Calculated properties

compound, symmetry, case, method, remark, highest power factor over relaxation time (300 K) [×10¹⁰ W/(m K² s)], highest power factor over relaxation time (600 K) [×10¹⁰ W/(m K² s)], highest power factor over relaxation time (900 K) [×10¹⁰ W/(m K² s)]
MgIn2GeN4, I-42m, electrons, HSE06 + SOC, -, 1.7, 4.6, 8.2
monoclinic BiCuO2, P21/m, holes, r²SCAN + SOC, "The undoped crystal's own electrons and holes change the coefficient by 10 μV/K or more up to 10¹⁹ per cm³ at 900 K, and the second set's often at heavier doping and lower temperature too. Those values, of which some even have their sign reversed, hang on the gap, and on giving electrons and holes the same relaxation time. r2SCAN usually makes a gap too narrow. HSE06 gives these bands a gap of 1.75 eV", 18, 38, 45